Calculations on cubic HgMg3O4 (#215) with DFT (LDA) yield a mean electron mass of 0.22 electron masses.
With r²SCAN+D3(BJ), we obtain for monoclinic Na3KH2O2Cl2 (#6) a mean electron mass of 0.45 electron masses.
Calculations on SrCdS2O8 (R-3) with DFT (PBEsol) yield a mean electron mass of 0.57 electron masses.
With DFT (r2SCAN), we obtain for monoclinic BiLaCs2S4 (#10) a mean electron mass of 0.41 electron masses.
Calculations on trigonal AlSc3O6 (#164) with DFT (PBEsol) yield a mean electron mass of 0.78 electron masses.
With DFT (PBEsol), we obtain for Mg2Au4SeS7 (P1) a mean electron mass of 0.90 electron masses.
With N12, we obtain for Cs2TaSCl5 (I4mm) a mean electron mass of 2.22 electron masses.
Calculations on hexagonal Al2SrP2 (#194) with DFT (r2SCAN) (remark: doubtful) yield a mean electron mass of 0.41 electron masses.
Calculations on PBiO5 (C2/c) with TM yield a mean electron mass of 1.01 electron masses.
Calculations on rhombohedral MoTl6O12 (#148) with DFT (PBEsol) yield a mean electron mass of 0.17 electron masses.
With DFT (PBEsol), we obtain for ZnSc2SnN4 (I-4) a mean electron mass of 0.51 electron masses.
With v2-sregTM, we obtain for tetragonal Li2NaN (#119) (remark: doubtful: the gap is so narrow that the bands may be inverted) a mean electron mass of 0.14 electron masses.
Calculations on Cd2Zn2S3Se (R3m) with DFT (LDA) yield a mean electron mass of 0.12 electron masses.
Calculations on NaAgPtCl6 (P312) with TASK (remark: doubtful) yield a mean electron mass of 2.81 electron masses.
With DFT (r2SCAN), we obtain for rhombohedral Zn3Cd2SeTe4 (#160) a mean electron mass of 0.11 electron masses.
With DFT (r2SCAN), we obtain for antiperovskite Li3OBr (Pm-3m) a mean electron mass of 0.40 electron masses.